formula	system	functional	remark	¹¹⁹Sn isotropic hyperfine parameter [MHz]	A_dip(¹¹⁹Sn) (A∥ = A_iso + 2A_dip) [MHz]
tetragonal rutile tin(IV) oxide	Bi incorporated on the Sn sublattice, charge 0, spin 1/2, about D2h symmetry, nucleus: Sn with 6 O at 2.04 to 2.08 Å, 3.78 Å from the atom with the most spin, mean of 4 alike	DD-PBE0 on HSE06 geometries	the isotropic part lacks core polarization	-160	-3.22